BEEF-vdW run on LuScZrO5 (Cmc2_1) finished: theoretical max. energy gap near EF = 4.477 eV, theoretical gap between the highest occupied and lowest unoccupied levels = 4.477 eV
HSE06 run on Sc2InAlN4 (P4/mmm), neutral In-site vacancy (VIn), 32-atom host supercell (remark: doubtful: differences from other cells or methods may come from unequal k-meshes, smearings or other settings) finished: theoretical max. energy gap near EF = 1.597 eV, total magnetization of the cell = 0.250 μ_B, highest spin magnetic moment among all atomic sites = 0.071 μ_B